Calculated properties

| crystal | system | functional | remark | result |
|---|---|---|---|---|
| the reaction MoO2I2* → MoO2I* + I* on Mo(110) precovered with 8.9 C per nm² | 1.12 nm² cell | harmonic transition-state theory on r2SCAN+rVV10//rev-vdW-DF2 | the same calculation in rev-vdW-DF2 missed its lab check on clean surfaces' barriers; the surface itself rearranges; the layer rearranges into a higher form than its reference, and a lower one may exist; it may split as it lands; the layer has a lower arrangement that the search missed; may include a further rebuilding of the surface | 200 °C forward rate constant, log10(k/s⁻¹) 9.4; 300 °C forward rate constant, log10(k/s⁻¹) 10.0; 400 °C forward rate constant, log10(k/s⁻¹) 10.3 |
| the reaction Ru(Me-amd)2(CO)2* → Ru(Me-amd)(CO)2* + Me-amd* on Ru(0001) precovered with 10.1 H per nm² | 1.59 nm² cell, Me-amd: N,N'-dimethylacetamidinate | harmonic transition-state theory on rev-vdW-DF2 | this method missed its lab check on clean surfaces' barriers; the search may have missed a lower arrangement of the layer; DFT didn't follow the whole path; may be too fast, as any rise to the separated fragments isn't counted | 200 °C forward rate constant, log10(k/s⁻¹) 10.7; 300 °C forward rate constant, log10(k/s⁻¹) 11.1; 400 °C forward rate constant, log10(k/s⁻¹) 11.5; log10 of the reactive sticking coefficient at 300 °C, neglecting site blocking by the layer 0.0 |
| surface reaction cyclo[C(C)CCHCHCH](a) → CCHCHCHCC(a) on the Rh(211) facet | - | harmonic transition-state theory on rev-vdW-DF2 | this method missed its lab check on barriers | 200 °C forward rate constant, log10(k/s⁻¹) 6.2; 300 °C forward rate constant, log10(k/s⁻¹) 7.4; 400 °C forward rate constant, log10(k/s⁻¹) 8.3; common logarithm of the rate constant of the back reaction in s⁻¹ at 300 °C 3.3 |
| reaction Ta(CH3NCH2)(N(CH3)2)4* → Ta(N(CH3)2)4* + CH3NCH2* on Al-terminated Al3Ta(110) | - | harmonic transition-state theory on rev-vdW-DF2 | this method missed its lab check on barriers | 200 °C forward rate constant, log10(k/s⁻¹) 3.6; 300 °C forward rate constant, log10(k/s⁻¹) 5.4; 400 °C forward rate constant, log10(k/s⁻¹) 6.8; log10 of the reverse rate coefficient in s⁻¹ per surface site at 300 °C, for unit coverages of the reacting species -0.4 |
| reaction C2H4* → 2 CH2* on Si/Ti-terminated C54-TiSi2(131) (axes a < b < c) | - | harmonic transition-state theory on optB88-vdW//rev-vdW-DF2 | the same calculation in rev-vdW-DF2 missed its lab check on barriers | 200 °C forward rate constant, log10(k/s⁻¹) -0.4; 300 °C forward rate constant, log10(k/s⁻¹) 2.0; 400 °C forward rate constant, log10(k/s⁻¹) 3.8; log10 of the reverse rate coefficient in s⁻¹ per surface site at 300 °C, for unit coverages of the reacting species -1.7; log₁₀ of the surface reaction probability per collision from the gas phase at 300 °C -4.3 |
| elementary step SiClOC(CH3)(CHC(CH3)(O))* → SiOC(CH3)(CHC(CH3)(O))* + Cl* over the Si-terminated NiSi2(111) slab | - | harmonic transition-state theory on RPBE//rev-vdW-DF2 | - | 200 °C forward rate constant, log10(k/s⁻¹) 5.1; 300 °C forward rate constant, log10(k/s⁻¹) 6.4; 400 °C forward rate constant, log10(k/s⁻¹) 7.4; log10 of the reverse rate coefficient in s⁻¹ per surface site at 300 °C, for unit coverages of the reacting species 5.1 |
| CH3CNHCH2* → CH3CNHCH* + H* on Ir(111) | - | harmonic transition-state theory on rev-vdW-DF2 | this method missed its lab check on barriers | 200 °C forward rate constant, log10(k/s⁻¹) 8.7; 300 °C forward rate constant, log10(k/s⁻¹) 9.4; 400 °C forward rate constant, log10(k/s⁻¹) 9.9; log10 of the reverse rate coefficient in s⁻¹ per surface site at 300 °C, for unit coverages of the reacting species 6.6 |
| the reaction Co(Me-amd)* + H* → Co* + HMe-amd* on Co/Si-terminated CoSi(100) | HMe-amd: N,N'-dimethylacetamidine, Me-amd: N,N'-dimethylacetamidinate | harmonic transition-state theory on r2SCAN+rVV10//rev-vdW-DF2 | the same calculation in rev-vdW-DF2 missed its lab check on barriers; the energy of spin polarization is rev-vdW-DF2's; the saddle is only one stage's, and another may be higher; DFT didn't follow the whole path; the slab's lower magnetic state isn't used | log10 of the forward rate constant in site⁻¹ s⁻¹ at 200 °C and unit coverages -4.2; log10 of the forward rate constant in site⁻¹ s⁻¹ at 300 °C and unit coverages -1.2; log10 of the forward rate constant in site⁻¹ s⁻¹ at 400 °C and unit coverages 1.0; log10 of the reverse rate coefficient in s⁻¹ per surface site at 300 °C, for unit coverages of the reacting species 8.1 |